Simulation summary

With LAK on r²SCAN geometries, we obtain for an H atom (of a hydroxyl; nearest O at 0.986 and 1.92 Å; its O has Zn at 2.12 Å (which has 4 O), In at 2.29 Å (5 O), In at 2.60 Å (6 O)) at interstitial H (charge +1; as a hydroxyl; nearest metals Zn at 2.6 Å, Zn at 2.6 Å, In at 2.8 Å, In at 2.9 Å and Ga at 3.2 Å) in a-InGaZnO<sub>4</sub> at a low density of 5.24 g/cm³ (remark: such values missed their lab check, which had only other elements; a learned potential made the glass) a ²H quadrupolar coupling constant (C_Q) of 0.236 MHz and an asymmetry parameter of the nuclear quadrupole interaction of 0.02.